Compound; System; Functional; Remark; Result
reaction AlH(Cp)* → AlH* + (Cp)* on Al/Cu-terminated θ-CuAl2(101); -; r²SCAN+rVV10//rev-vdW-DF2; this method puts whole depositions too far uphill; reaction energy (each species adsorbed separately) 0.13 eV
the reaction Si2H6* → 2 SiH3* on Co/Si-terminated CoSi(100) precovered with 1.9 (EtCp) per nm²; 1.56 nm² cell; optB88-vdW//rev-vdW-DF2; "not checked against measurements; it may split as it lands"; reaction energy (each species adsorbed separately) -0.21 eV
bond scission in Ir(CH2CHCH2)3* to give Ir(CH2CHCH2)2* and CH2CHCH2* on Ir(111) with a pre-existing CH3C adlayer of density 3.7 nm⁻²; lateral cell area: 1.61 nm²; optB88-vdW//rev-vdW-DF2; this method puts whole depositions too far uphill; reaction energy (each species adsorbed separately) -2.59 eV
step CH3CH2OH* → CH3CHOH* + H* on TMM-precovered Ru(0001) (2.9 TMM/nm²); 1.02 nm² cell, tmm: trimethylenemethane; optB88-vdW//rev-vdW-DF2; not checked against measurements; reaction energy (each species adsorbed separately) 0.70 eV
cyclo[CCH2CHCHCH]* → cyclo[CCHCHCHCH]* + H* on Hf/N-terminated HfN(100); -; RPBE//rev-vdW-DF2; not checked against measurements; reaction energy (each species adsorbed separately) -1.00 eV
the reaction AlH2(Me-amd)* → AlH2* + Me-amd* on Al-terminated Ni2Al3(10-11); Me-amd: N,N'-dimethylacetamidinate; RPBE//rev-vdW-DF2; this method puts whole depositions too far uphill; reaction energy (each species adsorbed separately) -0.48 eV
H2* → 2 H* on acac-precovered Mo(321) (2.4 acac/nm²); 1.67 nm² cell, acac: acetylacetonate; rev-vdW-DF2; "not checked against measurements; it may split as it lands"; reaction energy (each species adsorbed separately) -1.14 eV
H/Ge(110) at a coverage of one H on every top-layer Ge atom; etch step (*Ge)(*GeH)2Ge• + Br2(g) → (*Ge)(*GeH)2GeBr + Br(g) (the dangling bond taking Br from Br2), 1.36 nm² slab model; HSE06-D3(BJ)//r²SCAN+rVV10; "not checked against measurements; its electronic state is in doubt; without the halogen atom's spin-orbit coupling"; reaction energy (from the separated reactants to the adsorbed products, before desorption) -1.64 eV
C2H6* → C2H5* + H* on the Sc/Si-terminated ScSi(010) surface (lattice constants c < a < b); -; r²SCAN+rVV10//rev-vdW-DF2; not checked against measurements; reaction energy (each species adsorbed separately) -0.13 eV
InGaZnO4 in the amorphous state; reaction Ga-O + CH3OH → Ga-OCH3 + H-O of one molecule with one Ga-O bond, local environment of one typical 2.01 Å bond: 5 O around the attacked Ga, 2 Ga and 2 Zn around the departing O, with angles of 89°, 106° and 126° to the bond at the latter; PBE0-D3(BJ) on r²SCAN+rVV10 geometries; "the same calculation in r2SCAN+rVV10 missed its lab check on reaction energies; a learned potential made the glass; other bonds change too; the search is unsure in glasses with a metal; the molecule falls apart with no barrier; includes a lasting rearrangement of the glass"; reaction energy (from the free gas and the empty glass, negative if favourable) 1.42 eV
bare (101) surface of anatase TiO2; "etch step *OH + *OH → *O + H2O(g) (H2O forming from OH and a neighbouring OH; once the site has reacted with 2 HBr), 1.16 nm² slab model"; r²SCAN+rVV10; "not checked against measurements; the initial surface may have a lower form"; "reaction energy (to the separated products) 1.32 eV; reaction energy (to the adsorbed products, before desorption) 0.51 eV"
reaction Cu(hfac)2* + H* → Cu(hfac)* + Hhfac* on Cu(111); Hhfac: hexafluoroacetylacetone (enol), hfac: hexafluoroacetylacetonate; r²SCAN+rVV10//rev-vdW-DF2; this method puts whole depositions too far uphill; reaction energy (each species adsorbed separately) 0.53 eV